Simulation summary

r²SCAN gives CsNaZn2AsP (space group Pm) (2 + 2 superlattice) an average volume per atom of 25.3 Å³ per atom.